DFT results

Crystal  Symmetry  System  Method  Remark  Result
K2 O5 Te2  P21/c, monoclinic  -  DFT-r2SCAN  -  ω_max 787 cm^-1; frequency of the highest longitudinal optical (LO) mode at the Γ point 787 cm^-1; average phonon wavenumber 282 cm^-1; θ_D (from mean phonon frequency) 540 K; maximum phonon gap 124 cm^-1; phonon zero-point energy E_ZP 52.4 meV/atom
Mg1 Ni2 Sb2 Ti1  I-42d, tetragonal  at 600 K  DFT-r2SCAN  -  intragranular κ_lat along the a axis (grain size 100 nm) 3.8 W/(m K); lattice thermal conductivity along the b axis within a single 100 nm grain 3.8 W/(m K); intragrain lattice thermal conductivity along c for a grain size of 100 nm 3.5 W/(m K)
BiAlIrO6  P-31c  at 600 K  DFT-r2SCAN  -  heat-carrier mean free path (median) 8.0 nm; median phonon group velocity (heat-carrying modes) 2.2 km s⁻¹; median τ of heat-carrying phonons 4.2 ps
beta-MoO3  -  p-type conduction  HSE06 with spin–orbit coupling  -  Seebeck coefficient at 600 K and a carrier concentration of 1e+18 cm⁻³ 812 μV K⁻¹; Seebeck coefficient at 600 K and a carrier concentration of 1e+19 cm⁻³ 614 μV K⁻¹; Seebeck coefficient at 600 K and a carrier concentration of 1e+20 cm⁻³ 416 μV K⁻¹; Seebeck coefficient at 600 K and a carrier concentration of 1e+21 cm⁻³ 217 μV K⁻¹
Hf2 Mg3 N6 Ti1  C2/m, monoclinic  p-type conduction  HSE06 with spin–orbit coupling  -  peak relaxation-time-normalized power factor at 300 K 15 ×10¹⁰ W/(m K² s); peak relaxation-time-normalized power factor at 600 K 44 ×10¹⁰ W/(m K² s); peak relaxation-time-normalized power factor at 900 K 73 ×10¹⁰ W/(m K² s)
Cu1 Ga1 Se1 Te1  Cc, monoclinic  at 300 K  r2SCAN+rVV10  -  intragranular κ_lat along the a axis (grain size 100 nm) 3.9 W/(m K); lattice thermal conductivity along the b axis within a single 100 nm grain 3.8 W/(m K); intragrain lattice thermal conductivity along c for a grain size of 100 nm 4.0 W/(m K)
SrZrN2  R-3m  -  DFT-r2SCAN  without LO-TO splitting  highest Γ-point phonon frequency 598 cm^-1
Ga1 Si1 Te1  R-3m, rhombohedral  at 600 K  r2SCAN+rVV10  -  phonon frequency below which 50% of the heat is carried for a grain size of 100 nm 67 cm^-1; phonon frequency below which 90% of the heat is carried for a grain size of 100 nm 177 cm^-1